With PET-OMat-S+D3(BJ) (machine-learned potential), we obtain for YTeI (P4/nmm) a single-crystal elastic constant C44 of 6.09 GPa and a Poisson's ratio (Voigt–Reuss–Hill average) of 0.380.

Calculations on ZnCuPt2 (I4/mmm) with PET-OMAD-S (machine-learned potential) yield a single-crystal elastic constant C44 of 90.62 GPa, a Poisson's ratio (Voigt–Reuss–Hill average) of 0.355, an aggregate compressional wave velocity VP of 4.188 km/s, a polycrystalline transverse sound velocity of 1.986 km/s and an elastic Debye temperature θD of 278.9 K.

Calculations on TiTaC (P31m) with SevenNet-0 (machine-learned potential) yield a single-crystal elastic constant C44 of 74.51 GPa, a Poisson's ratio (Voigt–Reuss–Hill average) of 0.360, an aggregate compressional wave velocity VP of 5.649 km/s, a polycrystalline transverse sound velocity of 2.640 km/s and an elastic Debye temperature θD of 371.7 K.

With DFT (PBEsol), we obtain for Al2Cu2RhPtTi2 (P-4m2) a single-crystal elastic constant C44 of 86.49 GPa, a Poisson's ratio (Voigt–Reuss–Hill average) of 0.380, an aggregate compressional wave velocity VP of 5.305 km/s, a polycrystalline transverse sound velocity of 2.336 km/s and an elastic Debye temperature θD of 326.7 K.